Computed values

crystal, symmetry, case, method, remark, "E_rel (q = -1, from the q = -2 geometry) [eV]", "Huang–Rhys factor on the q = -1 potential energy surface, starting from the q = -2 structure"
zinc-blende SiGe, F-43m, "Zn on Si's site, an ordered alloy, net spin 1 μB at charge -1 and 0 μB at charge -2", HSE06 hybrid DFT, from an extrapolated curve; such values missed their lab check, 0.06, 3.3